Simulation summary

## a-InGaZnO4 (cooling rate 3 K/ps), O atom (bonded to 2 Ga and 1 Zn; 2.70 Å from the defect) at interstitial H (charge -1; as a hydroxyl; nearest metals Ga at 2.4 Å, In at 2.6 Å, Ga at 2.7 Å, Ga at 2.9 Å and Zn at 3.1 Å)
LAK on r2SCAN geometries results
remark: such values missed their lab check; a learned potential made the glass; metals trap two of the electrons, and in HSE06 such forms are almost never as stable as charge +1
¹⁷O C_Q: -5.18 MHz